unsupported (100) nanosheet comprising 8 cationic layers of t-ZrO2 (P42/nmc), Miller indices referred to a 3.6 × 3.6 × 5.2 Å cell, 1 HCl adsorbed per 37 Å² surface cell on each side by one-shot HSE06 on r2SCAN+rVV10 orbitals and geometries (remark: not checked against measurements; sensitive to the arrangement of H; the k-mesh can miss a band edge) => electron affinity (from the bulk band edge, mean of both faces) 3.12 eV
free-standing (001) slab of polar orthorhombic (Pca21) HfO2 with 6 cation layers, polar axis ∥ c, H2O adsorbed on both sides (3 per side per 26 Å² cell), the positive side losing 1 H⁺ per cell to the negative side by one-shot HSE06 on r2SCAN+rVV10 orbitals and geometries (remark: not checked against measurements; some molecules are loosely bound and turn easily; sensitive to the arrangement of H; the k-mesh can miss a band edge) => electron affinity (from the bulk band edge, polarization's positive face) 0.88 eV, electron affinity (from the bulk band edge, polarization's negative face) -0.24 eV
a free-standing (100) film of 12 cation layers cut from tetragonal (P42/nmc) Hf0.5Zr0.5O2, indexed on a 3.6 × 3.6 × 5.2 Å cell, Hf and Zr in alternate planes, bare by one-shot HSE06 on r2SCAN+rVV10 orbitals and geometries (remark: not checked against measurements; it may have no barrier to the lower form; only metastable; the k-mesh can miss a band edge) => electron affinity (from the bulk band edge, face with the higher vacuum level) 1.74 eV, electron affinity (from the bulk band edge, face with the lower vacuum level) 0.90 eV